Crystal, Space group, Case, Method, γ_surf [J m-2]
InAs2Te, P4/mmm, (101) surface, r2SCAN+rVV10, 0.14